Calculated properties

compound	symmetry	case	functional	remark	result
β-Si3N4	P63/m	Zn substitutional on Si, 1×10^20 uncharged defects per cm³, each with 2 unpaired electrons	r2SCAN + T-matrix and Boltzmann transport	this method missed its lab check; leaves out scattering by the defect's spin or reorientation; this method makes the pure crystal's conductivity far too high; the force constants are rough; sensitive to a small gap between the defect's levels	defect contribution to the mean phonon scattering rate at 2 THz 3.4 ns⁻¹; defect contribution to the mean phonon scattering rate at 3 THz 68 ns⁻¹; defect contribution to the mean phonon scattering rate at 4 THz 240 ns⁻¹; defect contribution to the mean phonon scattering rate at 6 THz 220 ns⁻¹; defect contribution to the mean phonon scattering rate at 8 THz 210 ns⁻¹; defect contribution to the mean phonon scattering rate at 12 THz 170 ns⁻¹
GaAs	-	Hf substitutional on Ga, charge 0, 1 unpaired e⁻, defect conc. 1E20/cm³	r2SCAN + T-matrix and Boltzmann transport	this method missed its lab check; leaves out scattering by the defect's spin or reorientation; the force constants are rough; sensitive to a small gap between the defect's levels	defect contribution to the mean phonon scattering rate at 0.5 THz 0.15 ns⁻¹; defect contribution to the mean phonon scattering rate at 1 THz 3.1 ns⁻¹; defect contribution to the mean phonon scattering rate at 1.5 THz 90 ns⁻¹; defect contribution to the mean phonon scattering rate at 2 THz 84 ns⁻¹; defect contribution to the mean phonon scattering rate at 3 THz 55 ns⁻¹; defect contribution to the mean phonon scattering rate at 4 THz 9.0 ns⁻¹
rhombohedral ZnInGaO4	R3m	Pt substitutional on Ga, ordered cell, neutral defect with 1 unpaired spin, defect density 1e20 cm⁻³	HSE06 (partly with r2SCAN force constants) + T-matrix and Boltzmann transport	the same calculation in r2SCAN missed its lab check; leaves out scattering by the defect's spin or reorientation; the real, disordered material conducts heat much less well	defect contribution to the mean phonon scattering rate at 0.5 THz 0.058 ns⁻¹; defect contribution to the mean phonon scattering rate at 1 THz 1.3 ns⁻¹; defect contribution to the mean phonon scattering rate at 1.5 THz 16 ns⁻¹; defect contribution to the mean phonon scattering rate at 2 THz 130 ns⁻¹; defect contribution to the mean phonon scattering rate at 3 THz 56 ns⁻¹; defect contribution to the mean phonon scattering rate at 4 THz 72 ns⁻¹
ZnO	-	Au substitutional on Zn, q = +1, Au relaxed off-site, no electron–phonon scattering, defect density 1e20 cm⁻³	HSE06 (partly with r2SCAN force constants) + T-matrix and Boltzmann transport	the same calculation in r2SCAN missed its lab check on dopants that give free carriers; the defect's scattering is probably a little low	defect contribution to the mean phonon scattering rate at 1.5 THz 20 ns⁻¹; defect contribution to the mean phonon scattering rate at 2 THz 130 ns⁻¹; defect contribution to the mean phonon scattering rate at 3 THz 54 ns⁻¹; defect contribution to the mean phonon scattering rate at 4 THz 57 ns⁻¹
4H-SiC	P63mc	Na on C's site, 4H polytype, hexagonal (h) C site, charge +2, 1 unpaired electron, Na relaxed off the site, like an interstitial beside a vacancy, no free-carrier scattering, 1e20 defects/cm³	r2SCAN + T-matrix and Boltzmann transport	this method missed its lab check on dopants that give free carriers; the defect's scattering is probably a little low; leaves out scattering by the defect's spin or reorientation	defect contribution to the mean phonon scattering rate at 2 THz 1.7 ns⁻¹; defect contribution to the mean phonon scattering rate at 3 THz 73 ns⁻¹; defect contribution to the mean phonon scattering rate at 4 THz 160 ns⁻¹; defect contribution to the mean phonon scattering rate at 6 THz 140 ns⁻¹; defect contribution to the mean phonon scattering rate at 8 THz 150 ns⁻¹; defect contribution to the mean phonon scattering rate at 12 THz 150 ns⁻¹
bixbyite In2O3	Ia-3	Ni on In's site, S6-symmetric In site, charge -1, 2 unpaired electrons, no free-carrier scattering, 1e20 defects/cm³	r2SCAN + T-matrix and Boltzmann transport	this method missed its lab check on dopants that give free carriers; the defect's scattering is probably a little low; leaves out scattering by the defect's spin or reorientation	defect contribution to the mean phonon scattering rate at 0.5 THz 0.0072 ns⁻¹; defect contribution to the mean phonon scattering rate at 1 THz 0.11 ns⁻¹; defect contribution to the mean phonon scattering rate at 1.5 THz 0.59 ns⁻¹; defect contribution to the mean phonon scattering rate at 2 THz 2.0 ns⁻¹; defect contribution to the mean phonon scattering rate at 3 THz 22 ns⁻¹; defect contribution to the mean phonon scattering rate at 4 THz 34 ns⁻¹